Simulation summary

## aqueous B(OH)$_{2}$-OSi(OH)$_{3}$ + H2O reaction (B-O cleavage, borosilicate glass cluster model), in water alone, 1 additional explicit solvent water, associative mechanism
PBE0-D3(BJ)/SMD//B3LYP-D4 results
remark: this method missed its lab check
Gibbs free energy barrier at 25 °C (largest rise from the reactants or any preceding minimum): 77.1 kJ/mol
log10 of the Eyring rate constant per bond (s⁻¹) in pure water at 25 °C: -0.7

## Ga1 N1 in P6$_{3}$mc, Cu interstitial at an a-type TED, Burgers vector 1/3⟨11-20⟩, line along [0001], glide plane (1-100), core structure: 8 ring, one defect per 10.4 Å of line
HSE06 on r2SCAN geometries results
remark: not checked against measurements
equilibrium charge state q at the dislocation core for E$_{F}$ = E$_{VBM}$ + E$_{g}$/2: 1 e
thermodynamically stable defect charge state in bulk, midgap Fermi level: 1 e
+1/-1 charge-state transition energy at the dislocation core, referenced to the bulk valence band edge: 2.08 eV

## reaction Ir(C2H4)2(Cp)* → Ir(C2H4)(Cp)* + C2H4* on Ir(211) precovered with 7.7 O per nm², A = 1.82 nm²
harmonic transition-state theory on r2SCAN+rVV10//rev-vdW-DF2 results
remark: the same calculation in rev-vdW-DF2 missed its lab check on clean surfaces' barriers; may be too fast, as any rise to the separated fragments isn't counted
log10(k$_{1}$/s⁻¹), forward step, T = 200 °C: 4.3
log10(k$_{1}$/s⁻¹), forward step, T = 300 °C: 5.9
log10(k$_{1}$/s⁻¹), forward step, T = 400 °C: 7.1
decadic logarithm of the reactive sticking coefficient at 300 °C in the absence of blocking by the layer: 0.0

## zinc-blende ZnS in F$\bar{4}$3m, Cl$_\text{S}$ defect
HSE06 + a hydrogenic model with r2SCAN's band mass results
remark: the host's gap may be too narrow; this method missed its lab check
(+/0) charge transition level above the VBM: 3.34 eV
(+/0) charge transition level below the CBM: 0.04 eV
measured: ZnS (phase not stated): defect level below the conduction band = 100 meV (for Cl, donor, anion site)

## bare, unpassivated ($\bar{1}$11) surface of the monoclinic polymorph of HfO$_{2}$, C atom (bonded to H, 2 C and Co; one of 5 alike) of intact adsorbed CoCp(CO)2, surface coverage 0.76 nm⁻²
r2SCAN on r2SCAN+rVV10 geometries results
Q$_{Bader}$ of C (ground state): -0.15 e
Bader charge on C in the core-hole state, including the charge of the hole: -1.23 e
Bader electrons gained by the adsorbate upon core-hole creation (overestimates the charge transfer): 0.20
range of initial-state C 1s core-level shifts among like atoms (max − min): 0.14 eV

## amorphous SiO$_{2}$ slab bearing 4.1 OH per square nanometer of surface, band of the twist of CH2 bonded to C and Si (mixed with the rock of CH3 bonded to C; the higher in wavenumber of 2 such; one mode per cell) at the reacting site after the step O-H* + O-Si(nPr)Cl2* → (O)2Si(nPr)Cl* + HCl (earlier: Si(nPr)Cl3 binds at O-H and loses Cl as HCl), simulation cell of 1.5 nm²
rev-vdW-DF2 results
remark: such values missed their lab check in r2SCAN+rVV10; one small patch, and a learned potential made the glass; the product may have lower forms
band position (harmonic approximation): 1202 1/cm

## Hf1 O4 Zr1 in Pc, La$_\text{Hf}$ defect, N↑ − N↓ equivalent to 3 μB at q = +2 and 2 μB at q = +1
HISS results
remark: the same atoms are lower as another defect; the spin is unsure; the host also self-traps holes; such values missed their lab check
vertical photoionisation energy for hole release from charge state +2: 2.33 eV

## OH-terminated m-ZrO$_{2}$($\bar{1}$11) (4.5 bridging OH nm⁻²), Cl atom (in HCl; bonded to H, and to Zr of the surface; accepting an H bond from O, donating an H bond to O) of reacted SOCl2 (split into OS (on O and Zr), HCl (with H from the slab, on Zr) and Cl (on Zr)), surface coverage 0.75 nm⁻²
r2SCAN on r2SCAN+rVV10 geometries results
remark: other products may be lower
Q$_{Bader}$ of Cl (ground state): -0.50 e
Bader charge on Cl in the core-hole state, including the charge of the hole: 0.16 e
Bader electrons gained by the adsorbate upon core-hole creation (overestimates the charge transfer): 0.16

## fluorine-assisted abstraction N$_{2}$H$_{4}$* + F* → NH$_{2}$NH* + HF* on Rh(111) precovered with 9.9 F per nm², A = 1.01 nm²
optB88-vdW//rev-vdW-DF2 results
remark: not checked against measurements; an adsorbed state may be short-lived
reaction energy relative to isolated adsorbed species, without coadsorbate interactions: -0.08 eV

## clean Ag(111), ordered monolayer of the carboxylic acid C11H5F17O2 (R-COOH → RCOO* + ½ H2, R = 1H,1H,2H,2H-perfluorodecyl), surface density 2.78 molecules per nm², 1 in each cell
BEEF-vdW on rev-vdW-DF2 geometries results
remark: not checked against measurements
per-molecule reaction energy ΔE$_{r}$ (from the uncoated surface and gaseous reactant, ΔE$_{r}$ < 0 favorable): -0.92 eV
work function of the bare surface: 4.65 eV

## amorphous In-Ga-O with In:Ga = 1:5, Ga atom (bonded to 4 O; 1.75 Å from the defect) at an O vacancy (charge +2; the missing O was bonded to 1 In and 2 Ga; nearest metals Ga at 1.7 Å, Ga at 2.3 Å, In at 2.5 Å, Ga at 3.0 Å and Ga at 3.2 Å)
LAK on r2SCAN geometries results
remark: such values missed their lab check; a learned potential made the glass
⁷¹Ga NMR quadrupolar coupling parameter C_Q: 11.1 MHz

## amorphous In-Zn-O with In:Zn = 1:5, O atom (bonded to 4 Zn; 2.50 Å from the defect) at interstitial H (charge -1; as H on metal; nearest metals Zn at 1.7 Å, In at 1.9 Å, Zn at 2.7 Å, Zn at 2.8 Å and Zn at 3.0 Å)
r2SCAN meta-GGA results
remark: not checked against measurements; a learned potential made the glass; usually not the lowest form at this charge; includes a lasting rearrangement of the glass; without the cell's charged background, about 0.2 eV higher per unit of positive charge; with the core hole its sign may differ
initial-state oxygen 1s core-electron binding energy minus its mean value in the film without defects: -0.06 eV
O 1s BE shift (initial state only, same atom, defective minus pristine): -0.12 eV